Computed values

According to LAK, HfAl₂Ga (F222, #22) (remark: doubtful: it includes the strain energy of another functional's geometry) has an energy relative to the composition-weighted average of HfGa₃ and HfAl₃ in their I4/mmm forms of 11.70 meV/atom.

At the HSEsol level, Hf₂Al₅Ga (C222, #21) (remark: doubtful: it includes the strain energy of another functional's geometry) shows an energy relative to the composition-weighted average of HfGa₃ and HfAl₃ in their I4/mmm forms of 2.054 meV/atom.